C16H24I4CuN2 (C2) was studied in TPSSh, where its largest local magnetic moment (spin contribution) equals 0.370 μ_B.